HSE06 run on CaO₆Sc₂Ti (R3) finished: computed bandgap energy = 5.21 eV